With r²SCAN, we obtain for Zn2Si2Sb3P (C2) an energy of formation of -0.09 eV per atom.

Calculations on MoAl31Bi16P16 (#5) with r²SCAN+rVV10 yield an energy of formation of -0.25 eV per atom.